In experiments on bulk ZnSe (cubic, F-43m), the band gap is 2.8 eV. With DFT-PBE, we obtain for the (110) surface of zinc-blende ZnSe in F-43m (11.9 Å film) a calculated Eg^dir of 1.789 eV.
With DFT-PBE, we obtain for the (112̄0) ordered AgBr₀.₅I₀.₅ surface in No. 160 (film thickness 6.7 Å) a calculated Eg^dir of 1.952 eV.
Experiment gives YNbO4 (C2/c) an optical gap of 4.3 eV (luminescence excitation spectrum). Calculations on YNbO₄ in No. 4 with DFT-r2SCAN yield a calculated Eg^dir of 3.434 eV.
Calculations on the (100) surface of SnGe in Pmm2 (11.0 Å film, hydrogen-capped) with DFT-PBE yield a calculated Eg^dir of 0.297 eV.
Calculations on GeSb₂SeTe₃ in No. 8 with r²SCAN+rVV10 yield a calculated Eg^dir of 0.247 eV.
Calculations on the (11-20) surface of ZnSiN2 in R3m (6.1 Å film) with HSE06@PBE yield a calculated Eg^dir of 2.854 eV.
With HSE06@PBE, we obtain for a sheet of HfZrO4 in C2/m (1 layer) a calculated Eg^dir of 6.597 eV.
Experiment gives LiTaO3 (R3c) a smallest direct gap of 4.9 eV (298 K). Calculations on ferroelectric LiTaO3 in R3c with PBE0@PBE yield a calculated Eg^dir of 6.356 eV.
Calculations on the (100) ordered SrHf₀.₅Zr₀.₅O₃ surface in No. 87 (film thickness 11.6 Å) with DFT-r2SCAN yield a calculated Eg^dir of 4.394 eV.
With HSE06@PBE, we obtain for the (11-20) surface of BaHgO2 in R-3m (4.2 Å film) a calculated Eg^dir of 4.346 eV.
With HSE06@PBE, we obtain for the (110) surface of zinc-blende SiGe in F-43m (3.9 Å film, hydrogen-capped) a calculated Eg^dir of 2.863 eV.
With GLLB-SC, we obtain for NbS₂Br₂ in No. 2 a calculated Eg^dir of 2.552 eV.